{"compound": "orthorhombic tridymite (SiO2)", "space_group": "C222_1, no. 20", "system": "(110) surface, 13.1 Å film", "method": "PBEsol", "surface formation energy [J/m^2]": 1.8, "observed": "SiO2 (amorphous): mean surface energy 0.27 J/m² (surface enthalpy)"}
{"compound": "PdAg3 (11-20)", "space_group": "P-6m2, no. 187", "system": "7.0 Å film", "method": "PBEsol", "surface formation energy [J/m^2]": 1.3}
{"compound": "CrTaO4 (110)", "space_group": "I4_1md, no. 109", "system": "9.3 Å film", "method": "PBEsol", "surface formation energy [J/m^2]": 1.3}
{"compound": "ordered Cd0.25Zn0.75S (11-20)", "space_group": "P3m1, no. 156", "system": "3.9 Å film", "method": "PET-OMat-S+D3(BJ) (machine-learned potential)", "surface formation energy [J/m^2]": 0.5}
{"compound": "wurtzite ZnO (10-10)", "space_group": "P6_3mc, no. 186", "system": "11.4 Å film", "method": "rigid-ion Morse (force field)", "surface formation energy [J/m^2]": 1.2}
{"compound": "zinc-blende CdS (110)", "system": "12.4 Å film", "method": "PBE+D3", "surface formation energy [J/m^2]": 0.6}
{"compound": "rutile WO2 (100)", "space_group": "P4_2/mnm, no. 136", "system": "5.0 Å film", "method": "r2SCAN", "surface formation energy [J/m^2]": 2.0}
{"compound": "beta-Si3N4 (0001)", "system": "4.3 Å film", "method": "PET-OMat-S (machine-learned potential)", "surface formation energy [J/m^2]": 2.8, "observed": "Si3N4 (phase not stated): mean surface energy 1.8 J/m² (clean powder surface)"}